Simulation summary

Formula, Space group, Method, Result
LaScAu2, "P4/mmm, #123", DFT-r2SCAN, shear modulus G 31.6 GPa; E 85.0 GPa; Poisson coefficient 0.34; ρ 10.6 g/cc; inverse volume compressibility 89.3 GPa; universal anisotropy factor AU 0.28
CaTcIrSi2, "I-4m2, #119", DFT-r2SCAN, 3d-projected local density of states at the Fermi level per eV per calcium atom 0.15; 4d-projected local density of states at the Fermi level per eV per technetium atom 0.67; 5d-projected local density of states at the Fermi level per eV per iridium atom 0.26; 3p-projected local density of states at the Fermi level per eV per silicon atom 0.14
ZrSeS, "P3m1, #156", r2SCAN+rVV10, in-plane (ab) hole effective mass 0.58 m₀; hole effective mass along [001] 0.60 m₀
HgP2, "P43212, #96", DFT-r2SCAN, shortest P–P bond length 2.17 Å; shortest Hg–P bond length 2.51 Å
ScHTe, "P-6m2, #187", r2SCAN shifted to the HSE06 gap, "computed absorption onset relative to the band gap 0.05 eV; E_onset (direct absorption, α = 10/μm) 2.03 eV; α_dir(589 nm) 14 per μm; theoretical maximum power conversion efficiency of a 0.5 μm thick solar cell from direct absorption 31.3 %"
BaMgSbF7, P21/c, r2SCAN + spin-orbit coupling, r²SCAN energy gap with spin-orbit interaction 5.19 eV
YHf2Ru3, "P4/mmm, #123", DFT-r2SCAN, bare conduction-electron plasma energy Ep 5.21 eV; minimum Drude plasma frequency over polarization directions 5.09 eV; lowest plasmon energy ħω_pl 12.23 eV; solar absorptance αs (opaque) 47 %; visible light transmittance of a 10 nm film 27 %; spectral width of the hyperbolic regime 0.00 eV
P2Te, "C2/m, #12", r2SCAN+rVV10, elastic stiffness C44 16.2 GPa; elastic stiffness C55 11.2 GPa; elastic stiffness C66 4.1 GPa; elastic stiffness C15 -0.3 GPa; elastic stiffness C25 -3.7 GPa; elastic stiffness C35 -1.4 GPa
ScRuRhSb, F-43m, DFT-r2SCAN, magnetisation μ0M 0.18 T; spin polarization P at the Fermi energy 97 %
Ra4CaMn2MoO12, "R3m, #160", DFT-HSE06, computed minimum vertical gap between the valence and conduction bands 3.36 eV; computed SOC-corrected band gap 3.31 eV
BaYF5, "P21/m, #11", r2SCAN shifted to the HSE06 gap, "E_onset (direct absorption, α = 1/μm) 9.28 eV; computed absorption onset relative to the band gap 0.44 eV; E_onset (direct absorption, α = 10/μm) 10.15 eV; α_dir(589 nm) 0.00 per μm; theoretical maximum power conversion efficiency of a 0.5 μm thick solar cell from direct absorption 0.0 %"
Ca2CuAl2, "Immm, #71", DFT-r2SCAN, optical reflectivity R at 450 nm 56 %; optical reflectivity R at 550 nm 55 %; optical reflectivity R at 633 nm 65 %; optical reflectivity R at 650 nm 66 %
Sc2PtZn, P4/mmm, DFT-r2SCAN, plasma frequency 5.01 eV; r.m.s. Fermi speed 5.70 ×10⁵ m/s; bulk resistivity × electron mean free path 11.7 ×10⁻¹⁶ Ω m²; min. plasma freq. 4.17 eV; largest intraband plasma frequency 5.38 eV; resistivity × MFP along the best axis 10.4 ×10⁻¹⁶ Ω m²
PtH2Cl6, "C2/c, #15", r2SCAN+rVV10, average volume per atom 22 Å³/atom
TiGe2F8, C2/m, r2SCAN+U+rVV10 shifted to the HSE06 gap, n(0) 1.73; electronic dielectric constant 3.00; optical constant n at 589 nm 1.77; Δn (long-wavelength limit) 0.079; birefringence Δn at 589 nm 0.092; νd 23
indium(III) phosphate, "C2221, #20", DFT-r2SCAN, mean atoms-in-molecules (AIM) basin volume for In 14.0 Å^3; mean atoms-in-molecules (AIM) basin volume for P 2.7 Å^3; mean atoms-in-molecules (AIM) basin volume for O 16.0 Å^3
Li2SrBr4, "C2/m, #12", DFT-HSE06, computed band gap 5.8 eV
MgGaF5, Immm, DFT-r2SCAN, heat of formation -3.2 eV/atom
PbYCuS3, "Pnma, #62", DFT-r2SCAN, lead 6s occupation number per atom 2.0; occupied Pb 6s band centre relative to the VBM -7.47 eV; lead 6p occupation number per atom 1.4; yttrium 4d occupation number per atom 1.9; copper 3d occupation number per atom 9.7; occupied Cu 3d band centre relative to the VBM -1.86 eV
Cs2HgNpCl6, Pmmn, r2SCAN+rVV10, ⟨q_Bader⟩(Cs) 0.89 e; ⟨q_Bader⟩(Hg) 0.03 e; ⟨q_Bader⟩(Np) 2.29 e; ⟨q_Bader⟩(Cl) -0.68 e
Na3ReBr2Cl6, "C2/m, #12", r2SCAN+rVV10, heat of formation -1.3 eV/atom
SrAu10Zn2, "Fmmm, #69", DFT-r2SCAN, gold 5d occupation number per atom 9.8; mean energy of the filled gold 5d states measured from the Fermi level -4.41 eV; zinc 3d occupation number per atom 10; mean energy of the filled zinc 3d states measured from the Fermi level -7.74 eV
C10H18O4Pb, P-1, r2SCAN+rVV10, average volume per atom 9 Å³/atom
Na3CuBr4, "I-42m, #121", r2SCAN+rVV10, average volume per atom 31 Å³/atom
Y6SnSe5, C2/m, r2SCAN+rVV10, mean energy of the filled selenium 4p states measured from the Fermi level -5.14 eV
La12Ag5In, Immm, DFT-r2SCAN, plasma frequency 1.73 eV; r.m.s. Fermi speed 1.70 ×10⁵ m/s; bulk resistivity × electron mean free path 31.0 ×10⁻¹⁶ Ω m²; min. plasma freq. 1.61 eV; largest intraband plasma frequency 1.82 eV; resistivity × MFP along the best axis 28.5 ×10⁻¹⁶ Ω m²
Ni3Pt4Ga2, "C2/m, #12", DFT-r2SCAN, principal EFG component Vzz at the Ga site -2.40 ×10²¹ V/m²; (Vxx − Vyy)/Vzz at the Ga site 0.84; size of the Ga NMR quadrupolar coupling CQ 9.93 MHz; frequency of the uppermost Ga NQR line 5.52 MHz
TlBa2YO5, Cmc21, DFT-r2SCAN, electron mass parallel to the b-axis 0.37 m₀; me* along a 0.41 m₀; electron effective mass along c 0.45 m₀
CoPt, "Cmcm, #63", DFT-r2SCAN, density of states at the Fermi energy including spin-orbit interaction 0.63 per eV per atom; cohesive energy including spin-orbit coupling 4.99 eV/atom
Y8GaGe5, "I-4, #82", DFT-r2SCAN, plasma frequency 1.86 eV; r.m.s. Fermi speed 2.30 ×10⁵ m/s; bulk resistivity × electron mean free path 43.6 ×10⁻¹⁶ Ω m²; min. plasma freq. 1.65 eV; largest intraband plasma frequency 1.96 eV; resistivity × MFP along the best axis 41.0 ×10⁻¹⁶ Ω m²
AgPuSnCl6, "P-31c, #163", r2SCAN+U, silver 4d occupation number per atom 9.9; occupied Ag 4d band centre relative to the VBM -2.08 eV; plutonium 6d occupation number per atom 1.8; plutonium 5f occupation number per atom 5.2; occupied Pu 5f band centre relative to the VBM -0.71 eV; tin 5s occupation number per atom 1.9
C5H11N2O5P, P-1, r2SCAN+rVV10, elastic stiffness C11 22.1 GPa; elastic stiffness C12 21.2 GPa; elastic stiffness C13 15.5 GPa; elastic stiffness C22 41.3 GPa; elastic stiffness C23 19.2 GPa; elastic stiffness C33 43.4 GPa